{"compound": "NaLi2CuBr4", "space_group": "I-42m", "system": "interstitial Li", "method": "r2SCAN+rVV10 with HSE06 band edges", "remark": "further charges may be stable", "unpaired electrons (charge +1)": 0.00, "unpaired electrons (charge 0)": 1}
{"compound": "Ti3Y4GeO14", "space_group": "No. 166", "system": "Ge vacancy", "method": "r2SCAN with HSE06 band edges", "unpaired electrons (charge +4)": 0.00, "unpaired electrons (charge +2)": 0.00, "unpaired electrons (charge +1)": 1, "unpaired electrons (charge 0)": 0.00, "unpaired electrons (charge -4)": 0.00}